Calculated properties

1. C8H9BrN2O (P21): r²SCAN+rVV10 average QTAIM charge of C 0.16 e, average QTAIM charge of H 0.20 e, average QTAIM charge of O -1.28 e, average QTAIM charge of N -0.85 e, average QTAIM charge of Br -0.10 e
2. Ca1 Ni2 Si1 (Pmmn): r²SCAN spectral width of the hyperbolic regime 0.40 eV, average interband ε₂ between 800 and 2500 nm 19
3. Al2 Li2 N8 O1 Sr4 Ta2 (P2_1/c): r²SCAN linear pressure coefficient of Eg 48.3 meV/GPa, theoretical volume deformation potential of the band gap aV -3.95 eV, bulk modulus of elasticity 81.9 GPa
4. CaPdCuSi2 (I-4m2): r²SCAN ε2 at 3 eV excluding the intraband (Drude) term 8.6, ε2 at 5 eV excluding the intraband (Drude) term 6.7
5. Tl3UNp2Te6 (C2/m): r²SCAN+rVV10 average volume per atom 35.7 A^3/atom
6. Sr3LuRhO6 (R-3c): HSE theoretical band gap 4.08 eV
7. Cl5 Ga1 Pa1 (C2/c): r²SCAN+rVV10 magnetic moment 0.00 μ_B/atom
8. Co2 Ir1 Ta1 (P4/mmm): r²SCAN (remark: metallic, and in good metals electrons carry most of the heat) bulk modulus divided by modulus of rigidity 1.99, vl 5.27 km/s, shear wave velocity 2.89 km/s, average sound velocity 3.22 km/s, Debye temperature (ΘD) 408 K, κph,min 1.1 W/mK
9. Cu2 F9 Na1 Rb3 (P-3m1): r²SCAN hole effective mass in the ab plane 17 mₑ
10. Cr1 H1 Pd3 (Pm-3m): r²SCAN electron occupation of the 3d subshell per chromium atom 4.8, band center ε_3d − EF of occupied Cr states -1.64 eV, electron occupation of the 4d subshell per palladium atom 9.4, band center ε_4d − EF of occupied Pd states -2.91 eV, electron occupation of the 1s subshell per hydrogen atom 1.0, band center ε_1s − EF of occupied H states -7.86 eV
11. Cr1 Li1 Na3 O6 Sb1 (C2): HSE theoretical smallest direct band-gap energy Eg,dir 4.50 eV, theoretical SOC-corrected band gap 4.46 eV
12. Ge1 Rb1 S4 Sc1 (P2_1/m): r²SCAN+rVV10 average volume per atom 24.6 A^3/atom